When Cs₂Ag₄CdFe₆F₂₆ in #8 is calculated with r2SCAN, the maximum atomic magnetic moment μ_max is 3.96 μ_B, the magnetization is 0.00 T and the magnetic energy difference ΔE = E_other − EFM (lowest-energy other order) is -76 meV per magnetic atom.
When a scheelite-type yttrium vanadate(112) slab in #88 is calculated with r2SCAN, the surface energy per unit area is 1.03 J m⁻².
We ran r2SCAN+rVV10 on MgIr₂Si₄O₁₂ in #2 and found that its modulus of rigidity (G) is 30 GPa and its Young's modulus of elasticity is 81 GPa.
We ran r2SCAN on Ti₂B₂O₇ in #12 and found that its ρ is 3.87 g/cm3, its energy above the lowest-energy combination of other phases is 85 meV atom⁻¹ and its E_coh is 6.67 eV atom⁻¹.